Simulation summary

## (11$\bar{2}$0)-oriented Pb$_3$Sn$_2$Se$_5$ surface in R$\bar{3}$m, film thickness 6.4 Å
HSE12 results
calculated electronic band gap: 0.3 eV

## roterbärite (CuPdBiSe$_3$), (001)-oriented surface, film thickness 6.7 Å
HSE06 hybrid DFT results
E$_{surf}$: 0.2 J/m²

## In$_2$TeSe in R$\bar{3}$m, neutral vacancy on the Te sublattice (VTe), simulation box of 28 atoms
SCAN+rVV10 results
mean density of states in a window of roughly ±0.4 eV centred on E$_F$: 0.328 states/eV per atom

## Ta2VRh in P42/mmc, Ti substituting for Ta, 1 in 16
r2SCAN+SOC results
mean density of states in a window of roughly ±0.4 eV centred on E$_F$: 0.772 states/eV per atom

## Hf3Ge2 in P4/mbm, La substituting for Hf (4-fold site), 1 in 18
r2SCAN meta-GGA results
mean density of states in a window of roughly ±0.4 eV centred on E$_F$: 0.602 states/eV per atom

## calcium titanate-type MgAl$_2$O$_4$, Zn-for-Al substitution (ZnAl), 1-in-20 replacement
optB88-vdW results
net μ$_{spin}$ per cell: 0.998 Bohr magnetons
largest local spin magnetic moment μ$_{spin}$: 0.345 Bohr magnetons

## Sr$_2$Rh$_4$Sn$_3$Bi in P$\bar{4}$m2, neutral antisite Sn on the Rh sublattice (SnRh) (site 2 of 3), 30-atom supercell, elemental reference states
r2SCAN meta-GGA results
defect formation energy: 1.4 eV

## PdZnF$_6$ in R$\bar{3}$
HISS results
calculated E$_g$^dir: 4.886 eV

## tetragonal Pt₂RhSc in P4/mmm, no. 123
r2SCAN meta-GGA results
cell parameter a: 3.925 angstrom
unit cell dimension c: 3.995 angstrom

## Sr$_2$ZnHg$_2$Al in P$\bar{6}$m2
r2SCAN meta-GGA results
remark: doubtful: the cell and its end members may not have kept one structure
mixing energy relative to Sr$_2$Zn$_3$Al and Sr$_2$Hg$_3$Al in the P$\bar{6}$m2 structure: -25.39 meV per atom

## As$_2$Se$_3$, S-for-Se substitution (SSe) (3-fold site) in a sheet, 1-in-27 replacement
DFT-LDA results
E$_{vac}$ − E$_{CBM}$: 4.7 eV

## KNa$_2$P in Pmmn
r2SCAN meta-GGA results
remark: doubtful
direction-averaged hole mass m$_h$ (harmonic mean): 0.471 m_e

## Ta5Si3 in Fmmm, Pt substituting for Si (10-fold site), 1 in 12
GAM results
mean density of states in a window of roughly ±0.4 eV centred on E$_F$: 0.335 states/eV per atom

## BaSi$_4$O$_9$ in P$\bar{6}$c2, Cu-for-Si substitution (CuSi) (6-fold site), 1-in-8 replacement
r2SCAN meta-GGA results
cell parameter a: 6.546 angstrom
unit cell dimension c: 9.568 angstrom
average distance from the impurity site to the 6 nearest atoms: 1.922 angstrom
ΔV/V (per-atom volumes): 3.158 %

## NbRh$_2$Pt in P4/mmm
optB88-vdW results
mean density of states in a window of roughly ±0.4 eV centred on E$_F$: 0.596 states/eV per atom

## L12 Fe$_3$Pt in Pm$\bar{3}$m, Pd-for-Fe substitution (PdFe), 1-in-24 replacement
DFT (PBEsol) results
remark: doubtful
net μ$_{spin}$ per cell: 63.19 Bohr magnetons

## (110)-oriented KSrBr$_3$ surface in Cmcm, film thickness 12.6 Å
HISS+SOC results
E$_{vac}$ − E$_{CBM}$: 2.1 eV

## Cu$_2$HPS$_4$ in P1
PET-OMAD-S (machine-learned potential) results
B$_0$: 50 GPa

## Nb$_2$MoCu in P4/mmm
WC results
mean density of states in a window of roughly ±0.4 eV centred on E$_F$: 0.765 states/eV per atom

## (110)-oriented Ca$_2$Ti$_2$SnO$_8$ surface in C2/m, film thickness 10.5 Å
TASK results
ionization potential: 6.3 eV

## MoWGa$_4$Sb$_2$O$_{16}$ in Immm
MACE-MPA-0 (machine-learned potential) results
mean atomic volume: 11 A^3/atom

## Ba$_4$Au$_2$AsP in P2/m, Te-for-P substitution (TeP), 1-in-4 replacement
DFT (PBEsol) results
substitution energy: -1.3 eV

## δ2-MoN
HSE06 hybrid DFT results
calculated electronic band gap: 0.0 eV
experimental value: MoN (hexagonal, ordered, P63mc): band gap = 0 eV (a metal, no gap)

## (001)-oriented Au$_3$Ag$_4$ surface in C2/m, film thickness 12.5 Å
DFT (PBEsol) results
remark: doubtful
mean density of states in a window of roughly ±0.2 eV centred on E$_F$: 0.254 states/eV per atom

## MnNiCd6 in P4/mmm
r2SCAN meta-GGA results
mean density of states in a window of roughly ±0.4 eV centred on E$_F$: 0.373 states/eV per atom
spin polarisation in the vicinity of the Fermi level: -14.82 %
largest local spin magnetic moment μ$_{spin}$: 3.928 Bohr magnetons

## CdZn3Sn2O8 in R-3m, neutral Cd-on-Sn antisite, 28-atom cell
DFT (PBEsol) results
net μ$_{spin}$ per cell: 2 Bohr magnetons
largest local spin magnetic moment μ$_{spin}$: 0.313 Bohr magnetons

## In$_4$GaAl$_3$Sb$_8$ in R3m, Cd-for-In substitution (CdIn) (site 1 of 2), 1-in-8 replacement
DFT-LDA results
remark: doubtful: it includes the strain energy of another functional's geometry
substitution energy: 0.5 eV

## ZrPt6Sn in P4/mmm
r2SCAN meta-GGA results
cell parameter a: 4.019 angstrom
unit cell dimension c: 8.073 angstrom

## TiAlV$_2$C$_4$ in P$\bar{1}$
mTASK results
mean density of states in a window of roughly ±0.4 eV centred on E$_F$: 0.286 states/eV per atom

## (11$\bar{2}$0)-oriented Pt$_2$AgCu$_4$ surface in R3m, film thickness 5.4 Å
HSE06 hybrid DFT results
calculated electronic band gap: 0.0 eV

## CdZnGe$_2$As$_4$ in I$\bar{4}$
DFT-LDA results
mean atomic volume: 24 A^3/atom

## Ti6CuAl5 in Cmmm, neutral Ti-on-Al antisite (site 2 of 3), 36-atom cell
HSE06 hybrid DFT results
mean density of states in a window of roughly ±0.4 eV centred on E$_F$: 0.675 states/eV per atom